Computed values

PET-OMat-S (machine-learned potential) gives In4GaB3Al2Sb10 (C2) a shear modulus (Hill average) of 27.05 GPa, a Young's modulus (Hill average) of 68.96 GPa, a highest zone-centre vibration of the computed cell of 479.3 cm⁻¹, an energy of mixing from In2Ga2AlSb5 and In2B2AlSb5 in the C2221 structure of -14.47 meV/atom, a Poisson's ratio (Hill average) of 0.275 and a Vickers hardness (empirical estimate) of 4.085 GPa.

MACE-MPA-0 (machine-learned potential) gives L12 Ni₃Pt a shear modulus (Hill average) of 92.86 GPa, a Young's modulus (Hill average) of 243.2 GPa and an energy of mixing from Pt and Ni in the Fm-3m structure of -62.87 meV/atom.

r2SCAN meta-GGA gives tetragonal RuRhAl₂ (P4/mmm) a shear modulus (Hill average) of 129.6 GPa, a Young's modulus (Hill average) of 324.7 GPa, an energy of mixing from RhAl and RuAl in the Pm-3m structure of -48.95 meV/atom, a Poisson's ratio (Hill average) of 0.253, a longitudinal speed of sound in a polycrystal of 6.948 km/s and a transverse speed of sound in a polycrystal of 3.995 km/s.

MACE-MPA-0 (machine-learned potential) gives rhombohedral PbCdTe₂ (R3̄m) a shear modulus (Hill average) of 16.04 GPa, a Young's modulus (Hill average) of 42.69 GPa, an elastic constant C11 of 62.20 GPa, an elastic constant C12 of 34.01 GPa, an elastic constant C13 of 30.85 GPa and an elastic constant C33 of 62.29 GPa.

EAM (force field) predicts that orthorhombic TaMo₂ (Cmcm) has a shear modulus (Hill average) of 100.5 GPa and a Young's modulus (Hill average) of 264.1 GPa.

PET-MAD-S 1.6 (machine-learned potential) gives rhombohedral Ge₂Si₃C₃Sn₂ (R3m) a shear modulus (Hill average) of 70.16 GPa, a Young's modulus (Hill average) of 175.1 GPa, an elastic constant C11 of 202.6 GPa, an elastic constant C12 of 68.36 GPa, an elastic constant C13 of 60.58 GPa and an elastic constant C33 of 264.4 GPa.

SevenNet-0 (machine-learned potential) gives rhombohedral ScInGa₂O₆ (R3) a shear modulus (Hill average) of 62.52 GPa, a Young's modulus (Hill average) of 166.1 GPa, an elastic constant C11 of 286.3 GPa, an elastic constant C12 of 148.1 GPa, an elastic constant C13 of 99.37 GPa and an elastic constant C33 of 214.7 GPa.

MACE-MPA-0 (machine-learned potential) predicts that Ag2CuSn (Pmm2) has a shear modulus (Hill average) of 19.82 GPa, a Young's modulus (Hill average) of 54.55 GPa and a Poisson's ratio (Hill average) of 0.376.

MEAM (force field) predicts that tetragonal Fe₂CoNi₂ (I4mm) has a shear modulus (Hill average) of 70.46 GPa, a Young's modulus (Hill average) of 188.0 GPa, an elastic constant C11 of 333.4 GPa, an elastic constant C12 of 86.22 GPa, an elastic constant C13 of 142.9 GPa and an elastic constant C33 of 286.2 GPa.

PBE+D3(BJ) predicts that CaCdI4 (P2/m) has a shear modulus (Hill average) of 8.00 GPa, a Young's modulus (Hill average) of 20.44 GPa and a Poisson's ratio (Hill average) of 0.278.

MACE-MPA-0 (machine-learned potential) predicts that monoclinic Mg₂SnGeO₆ (Cm) has a shear modulus (Hill average) of 50.70 GPa, a Young's modulus (Hill average) of 132.6 GPa, a highest zone-centre vibration of the computed cell of 765.2 cm⁻¹, a Poisson's ratio (Hill average) of 0.308, a longitudinal speed of sound in a polycrystal of 6.317 km/s and a transverse speed of sound in a polycrystal of 3.330 km/s.

GGA-PBEsol predicts that trigonal In₃P₂Sb (P3m1) (remark: doubtful) has a shear modulus (Hill average) of 22.12 GPa, a Young's modulus (Hill average) of 58.69 GPa, an elastic constant C11 of 86.73 GPa, an elastic constant C12 of 47.02 GPa, an elastic constant C13 of 32.97 GPa and an elastic constant C33 of 108.1 GPa.